Simulation summary

Rb₂OsO₂Br₄ (I4/mmm)
functional: r²SCAN+rVV10
closest Os–O contact distance: 1.73 Å
closest Os–Br contact distance: 2.56 Å
closest Rb–Br contact distance: 3.49 Å

C₂₈H₂₂N₂O₁₈Sm₂ (P1̄)
functional: r²SCAN+rVV10
energy separation between the two highest valence bands: 0.16 eV

K4Pr3NpS8 (R-3m)
functional: r²SCAN+rVV10 shifted to the HSE06 gap
ordinary refractive index at 589 nm: 2.55
c-axis refractive index at 589 nm: 2.15

Cs₂GdTmS₄ (P3̄m1)
functional: r²SCAN+rVV10 shifted to the HSE06 gap
ordinary refractive index at 589 nm: 2.32
c-axis refractive index at 589 nm: 2.25

Sr₃RuN₃ (P6₃/m)
functional: r2SCAN
intraband plasma frequency: 0.96 eV
square root of the mean-square Fermi velocity: 2.03 ×10⁵ m/s
resistivity–mean free path product (ρλ): 121 ×10⁻¹⁶ Ω m²
lowest Drude plasma frequency: 0.59 eV
largest intraband plasma frequency: 1.44 eV
resistivity–mean free path product along the best axis: 53.6 ×10⁻¹⁶ Ω m²

TiTaN (P3m1)
functional: r2SCAN
N_3d(EF) of Ti in states/(eV·Ti atom): 0.41
N_5d(EF) of Ta in states/(eV·Ta atom): 0.30
N_2p(EF) of N in states/(eV·N atom): 0.034

anhydrous lithium hydroxide (LiOH) (P4/nmm)
functional: r²SCAN+rVV10
conduction-band effective mass parallel to the ab plane: 0.67 m_e
electron effective mass along c: 0.72 m_e

Ba₈Rh₃Ag₂ (C2/m)
functional: r2SCAN
ρλ figure of merit along the worst transport axis: 59.3 ×10⁻¹⁶ Ω m²
transport spin polarization: 13 %